Simulation summary

## Ce2Ru2Pb (Cmmm)
r2SCAN results
plasma frequency ωp: 2.97 eV
r.m.s. Fermi speed: 3.25 ×10⁵ m/s
ρ0λ product: 20.1 ×10⁻¹⁶ Ω m²
ħω_p,min: 1.68 eV
highest plasma frequency ωp in any direction: 3.53 eV
resistivity × MFP along the best axis: 14.9 ×10⁻¹⁶ Ω m²

## Ba7SrAu3 (Cm)
r2SCAN+rVV10 results
plasma frequency ωp: 1.92 eV
r.m.s. Fermi speed: 3.24 ×10⁵ m/s
ρ0λ product: 45.7 ×10⁻¹⁶ Ω m²
ħω_p,min: 1.82 eV
highest plasma frequency ωp in any direction: 2.08 eV
resistivity × MFP along the best axis: 39.8 ×10⁻¹⁶ Ω m²

## Ba6Au3Sb (P21/m)
r2SCAN results
plasma frequency ωp: 1.29 eV
r.m.s. Fermi speed: 2.16 ×10⁵ m/s
ρ0λ product: 68.7 ×10⁻¹⁶ Ω m²
ħω_p,min: 1.15 eV
highest plasma frequency ωp in any direction: 1.48 eV
resistivity × MFP along the best axis: 53.7 ×10⁻¹⁶ Ω m²

## CoSnAs (Pmn21)
r2SCAN results
plasma frequency ωp: 3.29 eV
r.m.s. Fermi speed: 3.59 ×10⁵ m/s
ρ0λ product: 17.4 ×10⁻¹⁶ Ω m²
ħω_p,min: 3.15 eV
highest plasma frequency ωp in any direction: 3.39 eV
resistivity × MFP along the best axis: 16.1 ×10⁻¹⁶ Ω m²

## LaFeIn5 (P4/mmm)
r2SCAN results
plasma frequency ωp: 2.97 eV
r.m.s. Fermi speed: 5.06 ×10⁵ m/s
ρ0λ product: 30.4 ×10⁻¹⁶ Ω m²
ħω_p,min: 2.87 eV
highest plasma frequency ωp in any direction: 3.15 eV
resistivity × MFP along the best axis: 29.1 ×10⁻¹⁶ Ω m²

## CoPd3As2 (Ibam)
r2SCAN results
plasma frequency ωp: 3.36 eV
r.m.s. Fermi speed: 4.20 ×10⁵ m/s
ρ0λ product: 19.6 ×10⁻¹⁶ Ω m²
ħω_p,min: 1.90 eV
highest plasma frequency ωp in any direction: 4.09 eV
resistivity × MFP along the best axis: 14.5 ×10⁻¹⁶ Ω m²

## Hf4Fe2Ga5 (P2/m)
r2SCAN results
plasma frequency ωp: 3.45 eV
r.m.s. Fermi speed: 3.96 ×10⁵ m/s
ρ0λ product: 17.9 ×10⁻¹⁶ Ω m²
ħω_p,min: 2.54 eV
highest plasma frequency ωp in any direction: 4.59 eV
resistivity × MFP along the best axis: 10.8 ×10⁻¹⁶ Ω m²

## ZnCrSnSe4 (Imma)
r2SCAN results
plasma frequency ωp: 2.51 eV
r.m.s. Fermi speed: 3.83 ×10⁵ m/s
ρ0λ product: 32.5 ×10⁻¹⁶ Ω m²
ħω_p,min: 2.47 eV
highest plasma frequency ωp in any direction: 2.59 eV
resistivity × MFP along the best axis: 29.7 ×10⁻¹⁶ Ω m²

## Ta4CrRu3 (P4/mmm)
r2SCAN results
plasma frequency ωp: 4.15 eV
r.m.s. Fermi speed: 3.72 ×10⁵ m/s
ρ0λ product: 12.3 ×10⁻¹⁶ Ω m²
ħω_p,min: 3.36 eV
highest plasma frequency ωp in any direction: 4.49 eV
resistivity × MFP along the best axis: 10.4 ×10⁻¹⁶ Ω m²

## GdY2Mg3ZnTl2 (Amm2)
r2SCAN results
plasma frequency ωp: 2.15 eV
r.m.s. Fermi speed: 3.34 ×10⁵ m/s
ρ0λ product: 40.1 ×10⁻¹⁶ Ω m²
ħω_p,min: 1.33 eV
highest plasma frequency ωp in any direction: 3.15 eV
resistivity × MFP along the best axis: 19.2 ×10⁻¹⁶ Ω m²

## SrAg2ZnGa (Imm2)
r2SCAN results
plasma frequency ωp: 5.42 eV
r.m.s. Fermi speed: 7.98 ×10⁵ m/s
ρ0λ product: 14.0 ×10⁻¹⁶ Ω m²
ħω_p,min: 4.29 eV
highest plasma frequency ωp in any direction: 5.99 eV
resistivity × MFP along the best axis: 11.4 ×10⁻¹⁶ Ω m²

## CaFe2Ga (Pmma)
r2SCAN results
plasma frequency ωp: 3.85 eV
r.m.s. Fermi speed: 4.02 ×10⁵ m/s
ρ0λ product: 17.1 ×10⁻¹⁶ Ω m²
ħω_p,min: 3.61 eV
highest plasma frequency ωp in any direction: 4.04 eV
resistivity × MFP along the best axis: 14.0 ×10⁻¹⁶ Ω m²

## Fr3TlAs (Cmcm)
r2SCAN+rVV10 results
plasma frequency ωp: 1.82 eV
r.m.s. Fermi speed: 3.43 ×10⁵ m/s
ρ0λ product: 55.0 ×10⁻¹⁶ Ω m²
ħω_p,min: 1.29 eV
highest plasma frequency ωp in any direction: 2.48 eV
resistivity × MFP along the best axis: 34.5 ×10⁻¹⁶ Ω m²

## Y3RhGa3Ge2 (P-62m)
r2SCAN results
plasma frequency ωp: 2.88 eV
r.m.s. Fermi speed: 5.10 ×10⁵ m/s
ρ0λ product: 31.6 ×10⁻¹⁶ Ω m²
ħω_p,min: 2.71 eV
highest plasma frequency ωp in any direction: 3.20 eV
resistivity × MFP along the best axis: 23.2 ×10⁻¹⁶ Ω m²

## Ba2La3Si7 (P-62m)
r2SCAN results
plasma frequency ωp: 2.01 eV
r.m.s. Fermi speed: 2.64 ×10⁵ m/s
ρ0λ product: 40.7 ×10⁻¹⁶ Ω m²
ħω_p,min: 0.97 eV
highest plasma frequency ωp in any direction: 3.20 eV
resistivity × MFP along the best axis: 17.6 ×10⁻¹⁶ Ω m²

## LaNiPtGa2 (P4/nmm)
r2SCAN results
plasma frequency ωp: 4.04 eV
r.m.s. Fermi speed: 4.53 ×10⁵ m/s
ρ0λ product: 14.6 ×10⁻¹⁶ Ω m²
ħω_p,min: 2.54 eV
highest plasma frequency ωp in any direction: 4.62 eV
resistivity × MFP along the best axis: 11.4 ×10⁻¹⁶ Ω m²

## Pd7Te4 (P21212)
r2SCAN results
plasma frequency ωp: 2.20 eV
r.m.s. Fermi speed: 2.83 ×10⁵ m/s
ρ0λ product: 30.8 ×10⁻¹⁶ Ω m²
ħω_p,min: 2.08 eV
highest plasma frequency ωp in any direction: 2.28 eV
resistivity × MFP along the best axis: 29.2 ×10⁻¹⁶ Ω m²

## WMo5 (C2/m)
r2SCAN results
plasma frequency ωp: 7.95 eV
r.m.s. Fermi speed: 8.58 ×10⁵ m/s
ρ0λ product: 7.02 ×10⁻¹⁶ Ω m²
ħω_p,min: 7.92 eV
highest plasma frequency ωp in any direction: 7.98 eV
resistivity × MFP along the best axis: 6.88 ×10⁻¹⁶ Ω m²

## Ti6P2N (C2/m)
r2SCAN results
plasma frequency ωp: 2.84 eV
r.m.s. Fermi speed: 2.47 ×10⁵ m/s
ρ0λ product: 16.0 ×10⁻¹⁶ Ω m²
ħω_p,min: 1.82 eV
highest plasma frequency ωp in any direction: 3.50 eV
resistivity × MFP along the best axis: 10.6 ×10⁻¹⁶ Ω m²

## BaCa2MgPd (P4/mmm)
r2SCAN results
plasma frequency ωp: 3.08 eV
r.m.s. Fermi speed: 4.92 ×10⁵ m/s
ρ0λ product: 26.8 ×10⁻¹⁶ Ω m²
ħω_p,min: 2.92 eV
highest plasma frequency ωp in any direction: 3.36 eV
resistivity × MFP along the best axis: 22.4 ×10⁻¹⁶ Ω m²

## Ag8Si (I4/mmm)
r2SCAN results
plasma frequency ωp: 6.12 eV
r.m.s. Fermi speed: 9.73 ×10⁵ m/s
ρ0λ product: 13.4 ×10⁻¹⁶ Ω m²
ħω_p,min: 5.93 eV
highest plasma frequency ωp in any direction: 6.48 eV
resistivity × MFP along the best axis: 11.6 ×10⁻¹⁶ Ω m²

## Cu3GeSeS3 (Cm)
r2SCAN results
plasma frequency ωp: 2.88 eV
r.m.s. Fermi speed: 3.14 ×10⁵ m/s
ρ0λ product: 20.6 ×10⁻¹⁶ Ω m²
ħω_p,min: 2.75 eV
highest plasma frequency ωp in any direction: 3.06 eV
resistivity × MFP along the best axis: 17.9 ×10⁻¹⁶ Ω m²

## La2AuO2 (I4/mmm)
r2SCAN results
plasma frequency ωp: 3.24 eV
r.m.s. Fermi speed: 5.51 ×10⁵ m/s
ρ0λ product: 25.9 ×10⁻¹⁶ Ω m²
ħω_p,min: 0.47 eV
highest plasma frequency ωp in any direction: 3.96 eV
resistivity × MFP along the best axis: 17.4 ×10⁻¹⁶ Ω m²

## La2Pt3 (Fdd2)
r2SCAN results
plasma frequency ωp: 2.14 eV
r.m.s. Fermi speed: 3.01 ×10⁵ m/s
ρ0λ product: 34.6 ×10⁻¹⁶ Ω m²
ħω_p,min: 2.04 eV
highest plasma frequency ωp in any direction: 2.26 eV
resistivity × MFP along the best axis: 32.2 ×10⁻¹⁶ Ω m²

## VFeB4 (P6/mmm)
r2SCAN results
plasma frequency ωp: 1.71 eV
r.m.s. Fermi speed: 2.51 ×10⁵ m/s
ρ0λ product: 47.1 ×10⁻¹⁶ Ω m²
ħω_p,min: 1.03 eV
highest plasma frequency ωp in any direction: 1.96 eV
resistivity × MFP along the best axis: 36.8 ×10⁻¹⁶ Ω m²

## Y2Co3Si (R-3m)
r2SCAN results
plasma frequency ωp: 3.17 eV
r.m.s. Fermi speed: 3.78 ×10⁵ m/s
ρ0λ product: 21.0 ×10⁻¹⁶ Ω m²
ħω_p,min: 2.72 eV
highest plasma frequency ωp in any direction: 3.92 eV
resistivity × MFP along the best axis: 16.4 ×10⁻¹⁶ Ω m²

## LaMg2Ni (Cmcm)
r2SCAN results
plasma frequency ωp: 3.15 eV
r.m.s. Fermi speed: 3.64 ×10⁵ m/s
ρ0λ product: 20.0 ×10⁻¹⁶ Ω m²
ħω_p,min: 2.22 eV
highest plasma frequency ωp in any direction: 4.01 eV
resistivity × MFP along the best axis: 13.2 ×10⁻¹⁶ Ω m²

## LaAu8Ga4 (I4/mmm)
r2SCAN results
plasma frequency ωp: 5.29 eV
r.m.s. Fermi speed: 7.76 ×10⁵ m/s
ρ0λ product: 14.6 ×10⁻¹⁶ Ω m²
ħω_p,min: 4.87 eV
highest plasma frequency ωp in any direction: 6.04 eV
resistivity × MFP along the best axis: 11.3 ×10⁻¹⁶ Ω m²

## ZnNb2Se4 (C2/m)
r2SCAN results
plasma frequency ωp: 1.97 eV
r.m.s. Fermi speed: 2.86 ×10⁵ m/s
ρ0λ product: 41.1 ×10⁻¹⁶ Ω m²
ħω_p,min: 1.42 eV
highest plasma frequency ωp in any direction: 2.34 eV
resistivity × MFP along the best axis: 33.5 ×10⁻¹⁶ Ω m²

## CaLaY2Ru (P4/mmm)
r2SCAN results
plasma frequency ωp: 2.88 eV
r.m.s. Fermi speed: 3.98 ×10⁵ m/s
ρ0λ product: 25.6 ×10⁻¹⁶ Ω m²
ħω_p,min: 2.61 eV
highest plasma frequency ωp in any direction: 3.36 eV
resistivity × MFP along the best axis: 19.2 ×10⁻¹⁶ Ω m²

## Y2MgFe2 (P4/mbm)
r2SCAN results
plasma frequency ωp: 2.93 eV
r.m.s. Fermi speed: 3.67 ×10⁵ m/s
ρ0λ product: 24.2 ×10⁻¹⁶ Ω m²
ħω_p,min: 2.89 eV
highest plasma frequency ωp in any direction: 3.01 eV
resistivity × MFP along the best axis: 21.4 ×10⁻¹⁶ Ω m²

## YbCN3H3 (P63/m)
r2SCAN results
plasma frequency ωp: 0.83 eV
r.m.s. Fermi speed: 1.19 ×10⁵ m/s
ρ0λ product: 152 ×10⁻¹⁶ Ω m²
ħω_p,min: 0.83 eV
highest plasma frequency ωp in any direction: 0.85 eV
resistivity × MFP along the best axis: 119 ×10⁻¹⁶ Ω m²